Calculated properties

Q: What does HSE06 on r2SCAN geometries give for an In atom (bonded to 6 O at 2.05 to 2.49 Å) in amorphous indium gallium zinc oxide with an atomic ratio of In:Ga:Zn = 10:1:1 (quenched sample no. 4, free of defects) (remark: such values missed their lab check, which had only other elements; a learned potential made the glass)?
A: The quadrupole coupling C_Q of ¹¹⁵In is -215 MHz.

Q: What does HSE06 on r2SCAN geometries give for an In atom (bonded to 5 O; 3.23 Å from the defect) at interstitial H (charge +1; as a hydroxyl; nearest metals Ga at 2.3 Å, In at 2.8 Å, In at 2.9 Å, In at 3.2 Å and In at 3.3 Å) in low-density amorphous InGaZnO4 (5.53 g/cm³) (remark: such values missed their lab check, which had only other elements; a learned potential made the glass; the sign means little, as η is near 1)?
A: The quadrupole coupling C_Q of ¹¹⁵In is 174 MHz.

Task: estimate the r²SCAN result for an In atom (bonded to 5 O; 3.53 Å from the defect) at an O vacancy holding one H (charge +1; as H on metal; the missing O was bonded to 1 In and 3 Zn; nearest metals Zn at 1.7 Å, In at 2.2 Å, Zn at 2.4 Å, Zn at 2.5 Å and In at 3.3 Å) in amorphous In-Zn oxide (In:Zn = 1:1) (remark: such values missed their lab check, which had only other elements; a learned potential made the glass).
Answer: quadrupole coupling C_Q of ¹¹⁵In 292 MHz and field-gradient asymmetry η 0.49

Task: estimate the r²SCAN result for an In atom (neighbours O at 2.05, 2.08, 2.11, 2.19 and 2.33 Å; nearest metal In at 3.17 Å; 2.08 Å from the defect) at an O vacancy (charge +2; the missing O was bonded to 1 In and 2 Ga; nearest metals Ga at 2.0 Å, In at 2.1 Å, Ga at 2.3 Å, Zn at 2.7 Å and In at 3.4 Å) in amorphous In-Ga-Zn oxide (In:Ga:Zn = 3:1:1) (remark: such values missed their lab check, which had only other elements; a learned potential made the glass; the sign means little, as η is near 1).
Answer: quadrupole coupling C_Q of ¹¹⁵In -274 MHz and field-gradient asymmetry η 0.94

Q: What does r²SCAN give for an In atom (bonded to 5 O; 2.98 Å from the defect) at an O vacancy holding two H (charge +2; as one H on metal and a hydroxyl; the missing O was bonded to 1 In and 2 Zn; nearest metals Zn at 1.9 Å, In at 2.2 Å, Zn at 2.4 Å, In at 3.1 Å and Zn at 3.6 Å) in amorphous indium gallium zinc oxide with an atomic ratio of In:Ga:Zn = 2:1:3 (remark: such values missed their lab check, which had only other elements; a learned potential made the glass)?
A: The quadrupole coupling C_Q of ¹¹⁵In is -273 MHz and the field-gradient asymmetry η is 0.58.

Task: estimate the LAK on r2SCAN geometries result for an In atom (bonded to 6 O and 1 H; to 6 O without the defect; 2.35 Å from the defect) at an O vacancy holding two H (charge 0; as two H on metals; the missing O was bonded to 3 In; nearest metals In at 2.0 Å, In at 2.2 Å, In at 2.3 Å, Ga at 3.0 Å and Zn at 3.1 Å) in amorphous indium gallium zinc oxide with an atomic ratio of In:Ga:Zn = 4:2:3 (remark: such values missed their lab check, which had only other elements; a learned potential made the glass).
Answer: quadrupole coupling C_Q of ¹¹⁵In -252 MHz

Task: estimate the r²SCAN result for an In atom (bonded to 5 O; 2.33 Å from the defect) at an O vacancy (charge 0; the missing O was bonded to 3 In; nearest metals In at 1.8 Å, In at 1.9 Å, In at 2.3 Å, Zn at 3.1 Å and Zn at 3.2 Å) in amorphous InZnO_x (In/Zn = 1/5) (remark: such values missed their lab check, which had only other elements; a learned potential made the glass; the sign means little, as η is near 1).
Answer: quadrupole coupling C_Q of ¹¹⁵In 288 MHz and field-gradient asymmetry η 0.98

Task: estimate the LAK on r2SCAN geometries result for an In atom (bonded to 5 O; 2.78 Å from the defect) at interstitial H (charge +1; as a hydroxyl; nearest metals Zn at 2.2 Å, Zn at 2.3 Å, Zn at 2.4 Å, In at 2.8 Å and In at 2.9 Å) in amorphous In-Ga-Zn oxide (In:Ga:Zn = 5:1:6) (remark: such values missed their lab check, which had only other elements; a learned potential made the glass).
Answer: quadrupole coupling C_Q of ¹¹⁵In 316 MHz

Q: What does r²SCAN give for an In atom (bonded to 6 O; 3.46 Å from the defect) at interstitial H (charge -1; as H on metal; nearest metals Zn at 1.8 Å, In at 1.9 Å, Zn at 2.5 Å, In at 2.7 Å and Ga at 3.3 Å) in amorphous indium gallium zinc oxide with an atomic ratio of In:Ga:Zn = 3:1:2 (remark: such values missed their lab check, which had only other elements; a learned potential made the glass; usually not the lowest form at this charge; includes a lasting rearrangement of the glass; the sign means little, as η is near 1)?
A: The quadrupole coupling C_Q of ¹¹⁵In is -187 MHz and the field-gradient asymmetry η is 0.94.

Task: estimate the r²SCAN result for an In atom (bonded to 6 O; 3.78 Å from the defect) at an O vacancy (charge +2; the missing O was bonded to 2 In and 1 Ga; nearest metals In at 2.1 Å, Ga at 2.5 Å, In at 2.6 Å, In at 3.2 Å and In at 3.3 Å) in amorphous InGaO_x (In/Ga = 1/1) (remark: such values missed their lab check, which had only other elements; a learned potential made the glass; includes a lasting rearrangement of the glass).
Answer: quadrupole coupling C_Q of ¹¹⁵In 182 MHz and field-gradient asymmetry η 0.62

Q: What does HSE06 on r2SCAN geometries give for an In atom (bonded to 6 O at 2.11 to 2.40 Å) (the higher in coupling of 2 such) in amorphous indium gallium zinc oxide with an atomic ratio of In:Ga:Zn = 5:1:3 (quenched sample no. 1, free of defects) (remark: such values missed their lab check, which had only other elements; a learned potential made the glass)?
A: The quadrupole coupling C_Q of ¹¹⁵In is 106 MHz.

Q: What does LAK on r2SCAN geometries give for an In atom (neighbours O at 2.05, 2.13, 2.26, 2.28 and 2.40 Å; H at 1.83 Å; nearest metal Ga at 3.05 Å; 1.83 Å from the defect) at an O vacancy holding one H (charge +1; as H on metal; the missing O was bonded to 3 In and 1 Zn; nearest metals In at 1.9 Å, In at 2.2 Å, In at 2.3 Å, Ga at 3.5 Å and Zn at 3.5 Å) in amorphous indium gallium zinc oxide with an atomic ratio of In:Ga:Zn = 2:1:1 (remark: such values missed their lab check, which had only other elements; a learned potential made the glass; includes a lasting rearrangement of the glass)?
A: The quadrupole coupling C_Q of ¹¹⁵In is -282 MHz and the field-gradient asymmetry η is 0.84.

Q: What does HSE06 on r2SCAN geometries give for an In atom (bonded to 6 O; 3.79 Å from the defect) at an O vacancy (charge 0; the missing O was bonded to 4 In; nearest metals In at 1.6 Å, In at 1.8 Å, In at 2.4 Å, In at 2.5 Å and In at 3.7 Å) in a-In2O3 (remark: such values missed their lab check, which had only other elements; a learned potential made the glass)?
A: The quadrupole coupling C_Q of ¹¹⁵In is 162 MHz.

Task: estimate the HSE06 on r2SCAN geometries result for an In atom (bonded to 6 O; 4.00 Å from the defect) at interstitial H (charge -1; as a hydroxyl; nearest metals In at 2.4 Å, In at 2.7 Å, In at 2.7 Å, In at 2.7 Å and In at 2.8 Å) in amorphous InZnO_x (In/Zn = 5/1) (remark: such values missed their lab check, which had only other elements; a learned potential made the glass; it may ionize in a larger cell; metals trap two of the electrons, and in HSE06 such forms are almost never as stable as charge +1).
Answer: quadrupole coupling C_Q of ¹¹⁵In -205 MHz

Q: What does r2SCAN with semicore states give for an In atom (bonded to 5 O at 2.05 to 2.30 Å) in amorphous indium gallium zinc oxide with an atomic ratio of In:Ga:Zn = 4:1:1 (quenched sample no. 4, free of defects) (remark: such values missed their lab check, which had only other elements; a learned potential made the glass; the sign means little, as η is near 1)?
A: The quadrupole coupling C_Q of ¹¹⁵In is 314 MHz.

Task: estimate the HSE06 on r2SCAN geometries result for an In atom (bonded to 6 O at 2.09 to 2.39 Å) (the higher in coupling of 2 such) in amorphous InGaO_x (In/Ga = 3/1) (quenched sample no. 2, free of defects) (remark: such values missed their lab check, which had only other elements; a learned potential made the glass).
Answer: quadrupole coupling C_Q of ¹¹⁵In 174 MHz